Within DD-RSH-CAM, Co replacing Ga in ordered Ga0.75Al0.25P in P-43m (ordered alloy) (remark: this method missed its lab check) is found to have a q_max (stable charge states) of 0.00 e and a lowest stable charge state of -1 e.
the aqueous cleavage of the Si-O bond of Si(C(CH3)3)(CH3)2-OSiH3 (a cluster model of a silylated oxide or low-k film) by acid hydrolysis with H3O⁺ (3 additional explicit water molecules, 1 M etchant, direct pathway without adduct formation) was studied in ωB97M-V/SMD//B3LYP-D4 (remark: this method missed its lab check; the change with temperature is unreliable; probably too high, as the hydronium must stay beside the bond), where its Gibbs free energy barrier at 80 °C (largest rise from the reactants or any preceding minimum) equals 119.2 kJ mol⁻¹, its base-10 logarithm of the per-bond Eyring rate in s⁻¹ at 80 °C and an etchant concentration of 1 mol L⁻¹ equals -4.8, its Gibbs free energy barrier at 160 °C (largest rise from the reactants or any preceding minimum) equals 133.8 kJ mol⁻¹ and its base-10 logarithm of the per-bond Eyring rate in s⁻¹ at 160 °C and an etchant concentration of 1 mol L⁻¹ equals -3.2.
Within B3LYP-D4/C-PCM, aqueous Ge(OGeH3)(GeH3)2-GeH3 (before any attack on the bond shown by the dash) is found to have a distance between the central Ge and the leaving Ge of 2.450 angstrom.
Within hybrid DFT (HSE06), W replacing Hf adjacent to the O self-interstitial in monoclinic HfO2 (charge +1, spin 1/2, about C1 symmetry, nucleus: O with 3 Hf at 2.05 to 2.11 Å, 4.35 Å from the atom with the most spin) (remark: this charge is never the stable one) is found to have a ¹⁷O A_iso of -5.21 MHz, a ¹⁷O dipolar hyperfine coupling T (A∥ = a_iso + 2T) of -2.91 MHz, a site spin magnetisation (Voronoi-cell integration) of 0.016 electrons, a s contribution to the site's PAW-sphere spin magnetisation of 0.001 electrons and a spin-up minus spin-down p occupation in the atom's PAW sphere of 0.014 electrons.
Within hybrid DFT (HSE06), N replacing As adjacent to O replacing As in zinc blende AsGa (charge 0, spin 1/2, about Cs symmetry, nucleus: O with 3 Ga at 1.99 to 2.00 Å, part of the defect, 3.26 Å from the atom with the most spin) (remark: this charge is never the stable one) is found to have a spin-up minus spin-down p occupation in the atom's PAW sphere of 0.020 electrons.
Within r²SCAN+rVV10, the band of the Si-O stretch of OH bonded to Si and Zr (one mode per cell) at the reacting site after the step O-SiMe3* + ZrCl4 → O-ZrCl3* + SiMe3Cl (earlier: SiMe3(NMe2) binds at O-H and loses NMe2 as HNMe2) on Q³ α-cristobalite SiO2(101) surface (4.9 SiOH nm⁻²) (in-plane cell area of 1.6 nm²) (remark: not checked against measurements; the product may have lower forms; less sure, as it couples to atoms that were held) is found to have an out-of-plane IR intensity per cell of 24 km/mol.
the reaction Al(N(CH3)2)2(EtCp)* → Al(N(CH3)2)2* + (EtCp)* on Al-terminated NiAl(100) was studied in harmonic transition-state theory on r²SCAN+rVV10//rev-vdW-DF2 (remark: the same calculation in rev-vdW-DF2 missed its lab check on barriers; an adsorbate's ring lies on the surface, and has nearly left its metal; the barrier may be far too high, as the path may not begin at the reactant's lowest pose; an earlier saddle may be higher; no saddle was found on the path), where its log10 k_f(200 °C) in s⁻¹ equals 11.4, its log10 k_f(300 °C) in s⁻¹ equals 12.3 and its log10 k_f(400 °C) in s⁻¹ equals 13.0.
Within r²SCAN-D4//ωB97X-D3(BJ), an intermediate of the gas-phase reaction Ru(C2H5)Cp(CO)2 + HOSiH2OSiH2OH → Ru(OSiH2OSiH2OH)Cp(CO)2 + C2H6 (singlet, whose only reacting bonds are the old Ru-C and the old H-O and the new H-C; path: proton relay through the neighboring OH; second reactant: a molecular model of a pair of neighbouring silanols; surface modeled: silica) (remark: not checked against measurements) is found to have an enthalpy change from the free reactants at 298 K of 121.4 kJ mol⁻¹.
Cl replacing O adjacent to Zn replacing Al in alpha-Al2O3 in R-3c (charge +1, spin 1/2, about C1 symmetry, nucleus: Cl with 3 Al at 2.14 to 2.25 Å and 1 Zn at 2.41 Å, part of the defect, 2.7 Å from the atom with the most spin) was studied in PBEsol on HSE06 geometries (remark: the isotropic part lacks core polarization; in a test radical the isotropic part was over 25% off the all-electron value), where its a_iso(³⁵Cl) equals -0.32 MHz and its anisotropic HFCC b for ³⁵Cl (A∥ = a_iso + 2b) equals 2.41 MHz.
Tc replacing Sn in tetragonal rutile O2Sn (charge +1, spin 1, about C2h symmetry, nucleus: Sn with 6 O at 2.05 to 2.13 Å, 3.74 Å from the atom with the most spin, mean of 2 alike) was studied in DD-PBE0 on HSE06 geometries, where its site spin magnetisation (Voronoi-cell integration) equals 0.003 electrons.
the reaction of TaI5 with PH3 to form Ta(PH2)I4 and HI in the gas phase was studied in r²SCAN-D4//ωB97X-D3(BJ) (remark: the same calculation in ωB97M-V missed its lab check on transition metals' reaction enthalpies), where its Δ_rH(298 K) equals 63.0 kJ mol⁻¹.
Mg replacing In adjacent to N replacing P in zinc blende InP in F-43m (minimum-energy configuration at every charge state) was studied in DD-r²SCAN, where its minimum eigenvalue of the elastic dipole tensor P(q = -1), electron chemical potential at the VBM (positive for a defect that expands the host) equals -13.2 eV, its middle principal elastic dipole moment at charge -1, Fermi level at VBM (sign convention: positive expands the crystal) equals -13.2 eV and its largest elastic dipole eigenvalue at charge -1, Fermi energy at the valence-band maximum (positive if the lattice expands) equals -12.6 eV.
Within DFT (PBEsol), a rutile TiO2 supercell (16 formula units) containing 1 oxygen vacancy and 2 La substituting for Ti (lowest-energy configuration found, relaxed to zero stress, space group P1, parent rutile axes with a ≤ b) (remark: not checked against measurements; the rutile cell is partly reconstructed; the rutile cell can't hold a distortion that may lower it; the cell is polar, so this may be a frozen ferroelectric's response; undoped rutile TiO2 comes out much too soft; includes local shifts around the defects) is found to have a point-charge polarization with formal ionic charges of 6.8 μC/cm2.
interface diffusion of S along the Cu(111)‖3C-SiC(111) coincidence interface (Si-terminated 3C-SiC) (13:9 coincidence cell, rotation angle 13.9°, SiC strained by -1.4% and -1.4%) was studied in DFT (r2SCAN) (remark: this method missed its lab check; an idealized interface; may depend on the cell's width), where its minimum activation energy over directions, referenced to bulk diffusion equals 0.67 eV and its activation enthalpy of s·δ·D_gb relative to volume diffusion, lowest-energy direction equals -0.72 eV.
Within RPBE on r²SCAN+rVV10 geometries, the Pt(111)/w-Al0.67Sc0.33N(0001)/Pt(111) capacitor in short circuit (8 cation planes thick, ordered alloy with zigzag chains of the rarer cation, fcc Pt strained to fit the film, single domain, with 1/3 O added for each outermost cation at its top interface, at the top electrode) (remark: the same calculation in r2SCAN+rVV10 missed its lab check; an interface reacted; includes any change in the interface's bonding) is found to have a Δφ_Bn on switching P from pointing toward the electrode to pointing away from it of 0.55 eV.
Y replacing Al adjacent to a N vacancy in wurtzite AlN in P63mc (charge +2, spin 1/2, about Cs symmetry, nucleus: Al with 4 N at 1.82 to 2.22 Å, 3.82 Å from the atom with the most spin) was studied in hybrid DFT (HSE06) (remark: the isotropic part lacks core polarization), where its isotropic ²⁷Al HFCC equals -6.81 MHz and its ²⁷Al anisotropic hyperfine constant b (A∥ = a + 2b) equals 1.60 MHz.
HCOOH* → COOH* + H* on Ru(0001) at a TMM precoverage of 2.9 nm⁻² (1.02 nm² cell, tmm: trimethylenemethane) was studied in optB88-vdW//rev-vdW-DF2 (remark: the same calculation in rev-vdW-DF2 missed its lab check on clean surfaces' barriers; the barrier may be far too high, as the top wasn't joined to the reactant; no saddle, as the path falls straight to the products), where its E_max(proposed path) − E(adsorbed reactant) equals 0.60 eV and its energy of the highest point on the proposed reaction path with respect to the isolated adsorbed products equals 1.01 eV.
SiHF* → SiH* + F* on Si-terminated ZrSi2(021) (c < a < b) was studied in optB88-vdW//rev-vdW-DF2 (remark: not checked against measurements), where its reaction energy relative to isolated adsorbed species, without coadsorbate interactions equals -0.33 eV.
Within DFT (r2SCAN), Rh replacing C in titanium carbide (TiC) in Fm-3m (remark: not checked against measurements) is found to have a Rh impurity formation energy, referenced to bulk Rh and diamond of 5.08 eV.
P on Si's site next to P on Si's site in beta-Si3N4 in P63/m (net spin 1 μB at charge +1 and 0 μB at charge 0, in a metastable form at charge +1) was studied in DFT (r2SCAN) (remark: it has rearranged away from the named sites; one charge is never the lowest (negative U); such values missed their lab check), where its PL band width W(0 K) for electron capture by the +1 state equals 0.71 eV.
hydrogen interstitial defect in amorphous In-Sn-Zn oxide of metal composition In:Sn:Zn = 1:1:1 was studied in DD-PBE0 (remark: a learned potential made the glass; not checked against measurements; only 5 of 18 sites gave a value; a larger cell would probably lower r2SCAN's barrier at some sites), where its σ over sites of the lowest single-hop barrier for metal-bonded H to hydroxyl, charge -1 equals 0.28 eV.
Within DFT (r2SCAN), a free-standing 0.78 nm thick (110) film of TaN in Fm-3m (5 atomic layers, 300 K, current along [001]) (remark: not checked against measurements; magnetic here, unlike the bulk, perhaps spuriously) is found to have a G_ball/W of 8.84 G₀/nm, a Sharvin conductance per unit cross section G_Sh/A of 0.881 ×10¹⁵ S/m², a specific ballistic conductance (G/A) divided by its bulk value of 0.593, a conductivity relative to bulk at the same constant relaxation time of 0.318 and a ratio of majority-spin to total ballistic conductance of 48 %.
Within RPBE on rescaled r²SCAN geometries, the Ru_Cu-N_i pair in intermetallic CuAl2 in I4/mcm (θ structure, 96-site cell, d = 3.84 Å, 1 host atom neighbouring both, N with 4 Al neighbours) (remark: not checked against measurements) is found to have an E_bind (> 0 attractive, < 0 repulsive) of 0.099 eV.
The reaction Se-Se + CH3OH → Se-OCH3 + H-Se of one molecule with one Se-Se bond in GeSe2 in the amorphous state (lowest identified by screening such bonds) was studied in rev-vdW-DF2 on r²SCAN+rVV10 geometries (remark: the same calculation in r2SCAN+rVV10 missed its lab check on reaction energies; a learned potential made the glass), where its ΔE_r with respect to the isolated gas molecule and the empty glass host (exothermic if < 0) equals 0.68 eV.
Within hybrid DFT (HSE06), Mg on In's site next to Si on In's site in bixbyite In2O3 in Ia-3 (charge +1, spin 1/2, on the In site with 6 O at a mean 2.18 Å and the In site with 6 O at a mean 2.19 Å, about C1 symmetry, nucleus: In with 6 O at 2.13 to 2.34 Å, 2.13 Å from the atom with the most spin) (remark: a lower, rearranged state exists; the isotropic part lacks core polarization) is found to have a principal ¹¹⁵In hyperfine coupling constant of smallest magnitude of -121 MHz, an A(¹¹⁵In) principal value (second largest in magnitude) of -125 MHz and a largest-magnitude principal value of the ¹¹⁵In hyperfine tensor of -131 MHz.
Within LAK ΔSCF on r²SCAN geometries, a Ga atom (neighbours O at 1.92, 1.94, 1.97, 2.00, 2.03 and 2.26 Å; nearest metal Ga at 2.74 Å) in amorphous mixed oxide of indium, gallium and zinc in the atomic proportions 1:4:1 (pristine, quenched model 8) (remark: not checked against measurements; a learned potential made the glass) is found to have a ΔBE(Ga 2p) relative to the Ga mean in the defect-free film of -0.06 eV.
in-plane S diffusion in the Σ5 (310)/[001] symmetric tilt GB of BCC Mo was studied in RPBE (remark: the same calculation in r2SCAN missed its lab check), where its E_m of the S interstitial/interstitialcy along [001] equals 1.17 eV and its E_m of the S interstitial/interstitialcy along [1-30] equals 1.17 eV.
octafluorocyclobutane adsorbed on bare TiN(111), ending in Ti (intact molecule, surface coverage 1.08 nm^-2) was studied in r²SCAN+rVV10 (remark: this method missed its lab check; the slab's magnetism is unchecked; the slab's magnetism is probably much exaggerated; at best metastable, as a reacted form is lower in r2SCAN+rVV10), where its ΔE_ads (negative means binding) equals -0.32 eV.
t-phase Hf0.5Zr0.5O2 (P42/nmc) doped with 6.25% Al (cation-site basis) and 3.12% H (anion-site basis) (fully relaxed, single Hf15Zr15Al2O62H2 SQS) was studied in r²SCAN+rVV10 (remark: the tetragonal cell is distorted, and is tetragonal only on average), where its ECN of O equals 3.1, its average length of bonds to O equals 2.103 angstrom, its ECN of H equals 3.0 and its average length of bonds to H equals 2.134 angstrom.
the gas-phase abstraction Si(CH3)3(N(CH3)2) + CF3 → Si(CH2)(CH3)2(N(CH3)2) + CHF3 was studied in ωB97X-D3(BJ), where its C–H interatomic distance for the bond that reacts in the first reactant equals 1.10 angstrom, its Mayer bond order of the reacting C-H bond in the first reactant equals 0.92 and its Hirshfeld partial charge on C at the reaction center of the first reactant equals -0.24 e.
the decomposition of adsorbed CHCHCHC to adsorbed CCHCHC and adsorbed H on the silicon-terminated (10-11) face of hexagonal MoSi2 was studied in r²SCAN+rVV10//rev-vdW-DF2 (remark: the same calculation in rev-vdW-DF2 missed its lab check; the surface itself rearranges; a much lower path may exist), where its activation barrier relative to the adsorbed reactant equals 1.05 eV.
Within r²SCAN+rVV10//rev-vdW-DF2, Cl* + SiH4* → HCl* + SiH3* on Si-terminated Mo5Si3(110) (remark: the same calculation in rev-vdW-DF2 missed its lab check; only an estimate, as no saddle converged) is found to have an E_act vs. separately adsorbed reactants of 2.05 eV.